Relaxed structures from a DFT study of InAs (F-43m); in shear on (111) along [1-10]

They can include metastable forms, forms that only their symmetry keeps from distorting, and reference structures, such as a clean host or a free molecule. Many lattices were held, and may come from another functional.

The crystal (1 As and 1 In atoms), relaxed in r2SCAN with its shear strain held at 1.4% and its other strains free:
2
Lattice="-2.1157 -1.2492 3.5278 2.2035 -1.2492 3.5278 0.0603 2.493 3.5278" pbc="T T T"
As 0.039 -0.001 2.646
In 2.201 -1.249 3.528

The crystal (1 As and 1 In atoms), relaxed in r2SCAN with its shear strain held at 3.5% and its other strains free:
2
Lattice="-2.0477 -1.2553 3.5276 2.2691 -1.2553 3.5276 0.149 2.4879 3.5276" pbc="T T T"
As 0.098 -0.006 2.645
In 2.263 -1.255 3.528

The crystal (1 As and 1 In atoms), relaxed in r2SCAN with its shear strain held at 7% and its other strains free:
2
Lattice="-1.9327 -1.2752 3.5285 2.3745 -1.2752 3.5285 0.2989 2.4719 3.5285" pbc="T T T"
As 0.197 -0.019 2.644
In 2.363 -1.276 3.531

The crystal (1 As and 1 In atoms), relaxed in r2SCAN with its shear strain held at 10.5% and its other strains free:
2
Lattice="-1.8138 -1.3113 3.5303 2.4762 -1.3113 3.5303 0.4488 2.4427 3.5303" pbc="T T T"
As 0.295 -0.044 2.642
In 2.459 -1.312 3.536

The crystal (1 As and 1 In atoms), relaxed in r2SCAN with its shear strain held at 14% and its other strains free:
2
Lattice="-1.6935 -1.3613 3.5302 2.5742 -1.3613 3.5302 0.601 2.4033 3.5302" pbc="T T T"
As 0.392 -0.078 2.638
In 2.552 -1.363 3.539

The crystal (1 As and 1 In atoms), relaxed in r2SCAN with its shear strain held at 17.5% and its other strains free:
2
Lattice="-1.5723 -1.4184 3.5283 2.6713 -1.4184 3.5283 0.753 2.3553 3.5283" pbc="T T T"
As 0.49 -0.119 2.632
In 2.644 -1.42 3.543

The crystal (1 As and 1 In atoms), relaxed in r2SCAN with its shear strain held at 21% and its other strains free:
2
Lattice="-1.45 -1.4828 3.5241 2.7672 -1.4828 3.5241 0.9052 2.3009 3.5241" pbc="T T T"
As 0.588 -0.164 2.623
In 2.734 -1.485 3.544

The crystal (1 As and 1 In atoms), relaxed in r2SCAN with its shear strain held at 24.5% and its other strains free:
2
Lattice="-1.3256 -1.5554 3.5174 2.8616 -1.5554 3.5174 1.0568 2.2396 3.5174" pbc="T T T"
As 0.686 -0.215 2.611
In 2.824 -1.558 3.544

The crystal (1 As and 1 In atoms), relaxed in r2SCAN with its shear strain held at 28% and its other strains free:
2
Lattice="-1.1996 -1.6316 3.5077 2.9566 -1.6316 3.5077 1.2061 2.1745 3.5077" pbc="T T T"
As 0.785 -0.269 2.596
In 2.912 -1.635 3.542

The crystal (1 As and 1 In atoms), relaxed in r2SCAN with its shear strain held at 35% and its other strains free:
2
Lattice="-0.9344 -1.7683 3.4813 3.1593 -1.7683 3.4813 1.4791 2.0509 3.4813" pbc="T T T"
As 0.989 -0.368 2.553
In 3.096 -1.772 3.54

The crystal (1 As and 1 In atoms), relaxed in r2SCAN with its shear strain held at 38.5% and its other strains free:
2
Lattice="-0.7931 -1.8337 3.4629 3.2674 -1.8337 3.4629 1.6001 1.9865 3.4629" pbc="T T T"
As 1.097 -0.418 2.52
In 3.189 -1.836 3.54

The crystal (1 As and 1 In atoms), relaxed in r2SCAN with its shear strain held at 31.5% and its other strains free:
2
Lattice="-1.0691 -1.6985 3.4968 3.0566 -1.6985 3.4968 1.346 2.115 3.4968" pbc="T T T"
As 0.886 -0.317 2.577
In 3.004 -1.702 3.542

The crystal (1 As and 1 In atoms), relaxed in PBEsol with its shear strain held at 1.4% and its other strains free:
2
Lattice="-2.1075 -1.2443 3.5145 2.1956 -1.2443 3.5145 0.0595 2.4838 3.5145" pbc="T T T"
As 0.039 -0.001 2.636
In 2.193 -1.244 3.515

The crystal (1 As and 1 In atoms), relaxed in PBEsol with its shear strain held at 3.5% and its other strains free:
2
Lattice="-2.0402 -1.2504 3.5143 2.2604 -1.2504 3.5143 0.1487 2.4787 3.5143" pbc="T T T"
As 0.098 -0.005 2.635
In 2.254 -1.25 3.515

The crystal (1 As and 1 In atoms), relaxed in PBEsol with its shear strain held at 7% and its other strains free:
2
Lattice="-1.9242 -1.2736 3.5156 2.3657 -1.2736 3.5156 0.2964 2.4594 3.5156" pbc="T T T"
As 0.197 -0.022 2.634
In 2.353 -1.274 3.518

The crystal (1 As and 1 In atoms), relaxed in PBEsol with its shear strain held at 10.5% and its other strains free:
2
Lattice="-1.8074 -1.3092 3.515 2.4667 -1.3092 3.515 0.4477 2.4313 3.515" pbc="T T T"
As 0.294 -0.046 2.631
In 2.449 -1.31 3.52

The crystal (1 As and 1 In atoms), relaxed in PBEsol with its shear strain held at 14% and its other strains free:
2
Lattice="-1.6879 -1.3557 3.5153 2.5641 -1.3557 3.5153 0.5998 2.3943 3.5153" pbc="T T T"
As 0.392 -0.078 2.627
In 2.541 -1.357 3.525

The crystal (1 As and 1 In atoms), relaxed in PBEsol with its shear strain held at 17.5% and its other strains free:
2
Lattice="-1.5669 -1.4111 3.5129 2.6601 -1.4111 3.5129 0.7517 2.3494 3.5129" pbc="T T T"
As 0.49 -0.116 2.62
In 2.632 -1.413 3.527

The crystal (1 As and 1 In atoms), relaxed in PBEsol with its shear strain held at 21% and its other strains free:
2
Lattice="-1.4439 -1.4807 3.5079 2.7538 -1.4807 3.5079 0.904 2.2918 3.5079" pbc="T T T"
As 0.587 -0.165 2.611
In 2.72 -1.483 3.528

The crystal (1 As and 1 In atoms), relaxed in PBEsol with its shear strain held at 24.5% and its other strains free:
2
Lattice="-1.3193 -1.552 3.5001 2.8477 -1.552 3.5001 1.0544 2.2317 3.5001" pbc="T T T"
As 0.686 -0.215 2.597
In 2.807 -1.555 3.528

The crystal (1 As and 1 In atoms), relaxed in PBEsol with its shear strain held at 31.5% and its other strains free:
2
Lattice="-1.0623 -1.7054 3.472 3.0408 -1.7054 3.472 1.3422 2.0947 3.472" pbc="T T T"
As 0.888 -0.327 2.555
In 2.983 -1.707 3.521

The crystal (1 As and 1 In atoms), relaxed in PBEsol with its shear strain held at 28% and its other strains free:
2
Lattice="-1.1922 -1.6264 3.4887 2.9434 -1.6264 3.4887 1.2006 2.1671 3.4887" pbc="T T T"
As 0.786 -0.268 2.58
In 2.895 -1.629 3.526

The crystal (1 As and 1 In atoms), relaxed in RPBE with its shear strain held at 1.4% and its other strains free:
2
Lattice="-2.166 -1.2774 3.6112 2.2574 -1.2774 3.6112 0.0602 2.5529 3.6112" pbc="T T T"
As 0.04 -0.001 2.708
In 2.255 -1.277 3.611

The crystal (1 As and 1 In atoms), relaxed in RPBE with its shear strain held at 3.5% and its other strains free:
2
Lattice="-2.0956 -1.2847 3.6119 2.3243 -1.2847 3.6119 0.1504 2.5473 3.6119" pbc="T T T"
As 0.101 -0.006 2.708
In 2.319 -1.285 3.612

The crystal (1 As and 1 In atoms), relaxed in RPBE with its shear strain held at 7% and its other strains free:
2
Lattice="-1.9769 -1.3036 3.6133 2.4333 -1.3036 3.6133 0.302 2.5325 3.6133" pbc="T T T"
As 0.201 -0.018 2.708
In 2.422 -1.304 3.616

The crystal (1 As and 1 In atoms), relaxed in RPBE with its shear strain held at 10.5% and its other strains free:
2
Lattice="-1.8546 -1.3379 3.6161 2.5386 -1.3379 3.6161 0.4536 2.5047 3.6161" pbc="T T T"
As 0.301 -0.042 2.707
In 2.522 -1.339 3.622

The crystal (1 As and 1 In atoms), relaxed in RPBE with its shear strain held at 14% and its other strains free:
2
Lattice="-1.7327 -1.3792 3.6176 2.6426 -1.3792 3.6176 0.6068 2.4697 3.6176" pbc="T T T"
As 0.401 -0.071 2.704
In 2.621 -1.38 3.627

The crystal (1 As and 1 In atoms), relaxed in RPBE with its shear strain held at 17.5% and its other strains free:
2
Lattice="-1.6067 -1.4329 3.6169 2.7439 -1.4329 3.6169 0.7588 2.4272 3.6169" pbc="T T T"
As 0.501 -0.107 2.699
In 2.716 -1.435 3.63

The crystal (1 As and 1 In atoms), relaxed in RPBE with its shear strain held at 21% and its other strains free:
2
Lattice="-1.4799 -1.4935 3.6153 2.8439 -1.4935 3.6153 0.9112 2.3771 3.6153" pbc="T T T"
As 0.602 -0.149 2.692
In 2.811 -1.497 3.635

The crystal (1 As and 1 In atoms), relaxed in RPBE with its shear strain held at 24.5% and its other strains free:
2
Lattice="-1.3513 -1.5618 3.6114 2.9423 -1.5618 3.6114 1.0634 2.3202 3.6114" pbc="T T T"
As 0.702 -0.197 2.683
In 2.903 -1.566 3.637

The crystal (1 As and 1 In atoms), relaxed in RPBE with its shear strain held at 28% and its other strains free:
2
Lattice="-1.2204 -1.6282 3.6034 3.0429 -1.6282 3.6034 1.2111 2.2634 3.6034" pbc="T T T"
As 0.805 -0.243 2.669
In 2.996 -1.633 3.637

The crystal (1 As and 1 In atoms), relaxed in RPBE with its shear strain held at 31.5% and its other strains free:
2
Lattice="-1.0854 -1.6962 3.5941 3.1448 -1.6962 3.5941 1.3533 2.2058 3.5941" pbc="T T T"
As 0.909 -0.29 2.652
In 3.089 -1.702 3.638

The crystal (1 As and 1 In atoms), relaxed in RPBE with its shear strain held at 35% and its other strains free:
2
Lattice="-0.9491 -1.7632 3.5809 3.2495 -1.7632 3.5809 1.4916 2.1447 3.5809" pbc="T T T"
As 1.013 -0.339 2.63
In 3.184 -1.77 3.636

The crystal (1 As and 1 In atoms), relaxed in RPBE with its shear strain held at 38.5% and its other strains free:
2
Lattice="-0.7996 -1.8191 3.5639 3.3614 -1.8191 3.5639 1.6093 2.092 3.5639" pbc="T T T"
As 1.125 -0.379 2.599
In 3.279 -1.827 3.637

The crystal (1 As and 1 In atoms), relaxed in RPBE with its shear strain held at 36.75% and its other strains free:
2
Lattice="-0.8772 -1.7922 3.5727 3.3048 -1.7922 3.5727 1.5539 2.1172 3.5727" pbc="T T T"
As 1.068 -0.36 2.616
In 3.232 -1.799 3.636

The crystal (1 As and 1 In atoms), relaxed in RPBE with its shear strain held at 33.28% and its other strains free:
2
Lattice="-1.018 -1.7294 3.5878 3.1978 -1.7294 3.5878 1.4258 2.1747 3.5878" pbc="T T T"
As 0.961 -0.315 2.642
In 3.138 -1.736 3.637
